DFT results

short-circuited Pt(111)/wurtzite Al0.67Sc0.33N(0001)/Pt(111) capacitor, 8 cation planes thick, ordered alloy with zigzag chains of the rarer cation, fcc Pt strained to fit the film, abrupt single-domain model, with 1/3 H added for each outermost cation at its top interface, polarized away from the top interface by r2SCAN+rVV10 (remark: not checked against measurements; includes any change in the interface's reconstruction) → energy change from the stoichiometric interface (relative to H2 at 0 K, uncorrected) -0.55 eV per H added
ferroelectric o-phase (Pca21) Hf0.5Zr0.5O2 (001) layer between two grounded W (110) contacts, thickness 8 cation layers, ordered alloy, bcc-W strained to the film's in-plane lattice, single domain, abrupt interfaces, cubic fluorite as the polarization reference, top interface enriched by 1/2 H per outermost cation, polarization pointing up by r2SCAN+rVV10 (remark: not checked against measurements; includes any change in the interface's reconstruction) → energy change from the stoichiometric interface (relative to H2 at 0 K, uncorrected) -0.67 eV per H added